Q: What does PBEsol give for GaFeO₃ (R-3) (-1.5% strain applied along the [1-100] axis)?
A: The maximum site-projected spin moment is 3.851 Bohr magnetons, the energy difference ΔE with respect to the unstrained lattice is 1.734 meV atom⁻¹ and the uniaxial stress (tension positive) is -3.601 GPa.
In experiments on unstrained GaFeO3 (Pc2_1n, Pna21), the ordered moment is 4.5 μB (for Fe, Fe2 site).

Task: estimate the PBEsol result for spinel CoCr2O4 (Fd-3m) (-1.6% biaxial strain in the (001) plane).
Answer: crystal density 5.334 g cm⁻³, mean nearest-neighbour (NN) spacing 1.956 Å, d_min(Co–first shell) 1.948 Å, d_max from Co to its first coordination shell 1.948 Å and strain perpendicular to the (001) plane 1.901 %
Experiment gives unstrained CoCr2O4 (cubic, Fd-3m) a density of 5.14 g/cm³.